formula  symmetry  method  net moment [μB per atom]
Cl₂O₇  C2/c  r2SCAN+D4  0.0